Simulation summary

Formula  Symmetry  Case  Method  Remark  Result
table salt  -  neutral Cl vacancy, 32-atom cell, Cl-rich  vdW-DF  doubtful: it includes the strain energy of another functional's geometry  E_form 5.79 eV
WTiO4  I-4m2  (100) surface, 3.9 Å film  DFT (LDA)  -  E_surf 1.18 J/m²
indium gallium arsenide In2GaAs3  I-4m2, no. 119  (100) face, 8.4 Å film  DFT (LDA)  -  computed minimum vertical band gap 0.773 eV
titanium mononitride  I4/mmm, no. 139  under +3% of biaxial strain in the (001) plane  DFT-PBE  -  density of states N(E) averaged over approximately EF ± 0.4 eV 0.458 states/eV per atom
VOCl  Pmmn  Co substituting for V, 12.5% Co  rev-vdW-DF2  -  lattice parameter a 3.317 Å; lattice parameter b 3.760 Å; cell length c 7.728 Å; mean dopant–neighbour distance over the 6 closest atoms 2.230 Å; ΔV/V (per-atom volumes) -0.761 %
wurtzite InN  P63mc  Cd substituting for In, 1 in 18  HSEsol  -  computed HOMO-LUMO gap 0.144 eV; largest on-site spin moment 0.226 μB
LaPtGe  I41md  (110) surface, 6.1 Å film  DFT-PBEsol  doubtful: it includes the strain energy of another functional's geometry  E_surf 1.14 J/m²
FeTeSe(100) slab  Pmn21, no. 31  3.7 Å film  SevenNet-0+D3(BJ) (machine-learned potential)  -  E_surf 0.89 J/m²
SnZrS2Se2  P3m1, no. 156  -  rVV10  -  computed largest eigenvalue gap in the neighborhood of the Fermi level 0.476 eV; computed HOMO-LUMO gap 0.476 eV
CuSn5O6  P4mm  N substituting for O (site 1 of 3), 8.33% N  rev-vdW-DF2  -  lattice parameter a 3.833 Å; cell length c 13.71 Å; mean dopant–neighbour distance over the 2 closest atoms 1.920 Å; ΔV/V (per-atom volumes) -1.972 %
WMo2  I4/mmm  (001) surface, 18.8 Å film  DFT-PBEsol  -  E_surf 3.59 J/m²
Tl2BiSbSe4(010) slab  C2/m, no. 12  8.4 Å film  DFT-PBEsol  -  E_surf 0.31 J/m²